Computed values

Compound, Symmetry, Case, Method, Result
Au₂SrTe₂, "I4/mmm, No. 139", -, HSE06, theoretical minimum direct band gap 0.405 eV
SnSi5N8, Pm, -, LDA, formation energy per atom -1.13 eV atom⁻¹
Al₃Fe₂Ca, "P4/mmm, No. 123", -, HSE06, formation energy per atom -0.15 eV atom⁻¹
NaMnCl3, R-3, -1.5% biaxial strain in the (11-20) plane, optB86b-vdW, highest spin magnetic moment among all atomic sites 4.434 Bohr magnetons